DFT results

## germanium (Fd-3m), interstitial lithium atom at an extrinsic-type stacking fault lying in the (111) plane, charge +1
r2SCAN (VASP) results
remark: not checked against measurements
E_seg at the lowest-energy site in or beside the fault (negative means bound): -0.094 eV

## single yttrium atom on free-standing graphene with a divacancy whose 4 rim carbons each carry one H, where it lands
r2SCAN+rVV10 results
Y Bader charge: 1.77 e
Hirshfeld spin moment of Y: 0.00 μB
net spin moment: 0 μB
shortest yttrium–hydrogen distance: 2.27 Å
shortest yttrium–carbon distance: 2.36 Å

## tantalum disilicide (P6222), titanium substitutional on tantalum
RPBE + defect scattering theory results
remark: not checked against measurements
orientationally averaged specific residual resistivity (dilute limit): 5.99 μΩ cm per at.%

## amorphous InGaZnO4 of low density (5.24 g/cm³), O atom (bonded to 3 In and 1 Ga; 3.04 Å from the defect) (the lower in coupling of 2 such) at an O vacancy holding one H (charge +1; as H on metal; the missing O was bonded to 2 Ga and 1 Zn; nearest metals Ga at 1.8 Å, Ga at 2.1 Å, Zn at 2.7 Å, In at 3.6 Å and In at 3.9 Å)
r²SCAN results
remark: such values missed their lab check; a learned potential made the glass
oxygen-17 quadrupolar coupling C_Q: -2.26 MHz
electric-field-gradient (EFG) asymmetry η: 0.19